Computed values

The reaction O-H* + Hf(NMe2)4 → O-Hf(NMe2)3* + HNMe2 (Hf(NMe2)4 = tetrakis(dimethylamido)hafnium) at a full inhibitor layer of butanoic acid (bound by nPrCOOH + OH* → C4H7O2* + H2O; 5.0 per nm²) on amorphous HfO₂ with 6.7×10¹⁴ OH/cm² (A = 1.19 nm² per cell) was studied in HSE06-D3(BJ)//r2SCAN+rVV10 (remark: not checked against measurements; from a constrained structure, not a true saddle; one patch of a glass that a learned potential made), where its energy of the transition state with respect to the separated reactants equals 5.47 eV, its energy barrier with respect to the adsorbed state equals 6.19 eV and its ΔETS, inhibited minus uninhibited surface, each at its best site equals 7.52 eV.